{"compound": "Co2FeNi", "space_group": "#119", "system": "(001) in-plane biaxial strain of +1.6%, no out-of-plane cell relaxation", "method": "DFT (LDA)", "orbital contribution to the magnetic moment of the most magnetic element [μ_B]": 0.057, "ΔE vs. the undeformed cell [meV atom⁻¹]": 7.959, "⟨σ_∥⟩ (tension positive) [GPa]": 7.818}
{"compound": "MoSe2Te4Ti2", "space_group": "#156", "method": "OFR2", "average DOS within approximately ±0.2 eV of the Fermi level [states/eV per atom]": 0.296}
{"compound": "Co5Ga3", "space_group": "#65", "method": "DFT (LDA)", "cell volume per atom [Å³ per atom]": 11}
{"compound": "C4H7BrINTe2", "space_group": "#9", "system": "at 6 GPa", "method": "hybrid DFT (HSE06)", "electron effective mass m* [m_e]": 1.42}